DFT results

compound; space group; case; theory; onset of strong absorption (10 per μm) [eV]; reflectance at 589 nm [%]; refractive index at 589 nm; extinction coefficient at 589 nm; refractive index at 193 nm; extinction coefficient at 193 nm; measured
orthorhombic Ca₂Ga₂O₅; No. 46; +1.2% uniaxial strain along [010]; HSEsol; 5.412; 8.995; 1.857; 0.000; 2.164; 0.271; -
SrTa2O6; P4/mmm; -; r2SCAN meta-GGA; 3.902; 14.95; 2.260; 0.000; 2.141; 1.670; -
YScO3; Pnma; -3% uniaxial strain along [001]; TASK; 6.156; 10.75; 1.975; 0.000; 2.796; 0.387; -
trigonal Bi₂SiN₂O₂; No. 164; on the lattice of Bi2CN2O2; SCAN; 1.619; 26.87; 2.941; 0.746; 2.089; 1.820; -
tetragonal K₂SnH₅F; No. 107; -; HSE06 hybrid DFT; 5.545; 6.849; 1.709; 0.000; 2.267; 0.504; -
tetragonal Hf₂ZrSnO₈; No. 111; -; TPSS; 4.302; 16.08; 2.339; 0.000; 2.525; 1.077; -
tetragonal Sr₄Zr₃O₁₀; No. 139; -; TASK; 5.486; 9.622; 1.899; 0.000; 2.508; 0.420; -
tetragonal CdZnTe₂; No. 115; +3% uniaxial strain along [110], other dimensions held; r2SCAN meta-GGA; 2.507; 27.71; 3.200; 0.257; 1.542; 2.340; -
orthorhombic Cu₂ZnGeS₄; No. 31; at 12 GPa; HSE06 hybrid DFT; 3.920; 20.02; 2.619; 0.000; 2.596; 1.469; Cu2ZnGeS4 (phase not stated) at ambient pressure: refractive index 2.65 (at 886 nm, at photon energy 1.4 eV)
monoclinic PtC₂O₄; No. 14; -; DFT (PBEsol); 1.582; 17.36; 1.714; 0.965; 1.589; 0.644; -
monoclinic Zn₂LuSbO₆; No. 12; -; r2SCAN meta-GGA; 4.461; 12.48; 2.092; 0.000; 2.364; 0.498; -
cubic Rb₃CoH₆; No. 225; -1.2% biaxial strain in the (111) plane; B1WC; 5.686; 8.173; 1.801; 0.000; 2.264; 1.550; -
orthorhombic Ca₃PSb; No. 59; on the lattice of Sr3PSb; DFT (PBEsol); 1.512; 42.37; 4.058; 1.608; 0.784; 1.690; -
monoclinic Bi₂InO₄F; No. 12; -; r2SCAN meta-GGA; 3.797; 17.66; 2.450; 0.000; 2.462; 1.411; -
monoclinic TiPtO₄; No. 10; -; r2SCAN+D3(BJ); 2.302; 30.26; 3.433; 0.201; 2.298; 1.562; -
tetragonal Pb₄CdS₅; No. 139; -; r2SCAN meta-GGA; 2.058; 39.60; 4.325; 0.536; 1.089; 1.726; -